Computed values

At the PBEsol level, tantalum impurity diffusion along the Σ7 [-111](321) STGB of FCC rhodium (remark: the same calculation in r2SCAN missed its lab check) shows a Ta_Rh–V_Rh pair migration barrier along [-111] of 0.98 eV and a Ta_Rh–V_Rh pair migration barrier along [1-45] of 1.18 eV.